[ωB97X-D3(BJ)] gaseous Cu(O2CH)⁺, doublet, cation of: (formato)copper: Cu–O interatomic distance (central atom to ligand) = 1.925 Å, O–Cu–O interatomic angle = 67 °
[harmonic transition-state theory on RPBE//rev-vdW-DF2] the reaction Ni(iPr-amd)2* → Ni(CH3CH(CH3)NC(CH3)NC(CH3)CH3)(iPr-amd)* + H* on Al/Ni-terminated NiAl(110), iPr-amd: N,N'-diisopropylacetamidinate: log10(k_rev/s⁻¹) at 300 °C, per site at unit coverages = 4.7, log10 of the fraction of gas-phase collisions with the surface that lead to reaction at 300 °C = -26.1
[transition-state theory on rev-vdW-DF2//r²SCAN+rVV10] bare Ru(0001) surface, reaction [C5H14NSi]* + Hf(OiPr)4 → OiPr* + [C5H14NSi]Hf(OiPr)3* (Hf(OiPr)4 = tetraisopropoxohafnium) at a full inhibitor layer of (dimethylamino)trimethylsilane (bound by SiMe3(NMe2) → SiC5H14N* + ½ H2; 1.9 per nm²), 1.57 nm² supercell, gas pressure 10 Pa (remark: not checked against measurements; an unconfirmed saddle; the product can fall back, so it assumes a further step that takes 1 s; with estimated vibrations): log10(net TOF / s⁻¹) at 150 °C, without competing reactions = -23.1, log10(net TOF / s⁻¹) at 250 °C, without competing reactions = -21.8, log10(net TOF / s⁻¹) at 350 °C, without competing reactions = -21.0
[ωB97M-V//ωB97X-D3(BJ)] gaseous AlCl(OMe)⁻, anion of: chloro(methoxo)aluminium: spin multiplicity of the ground state = 1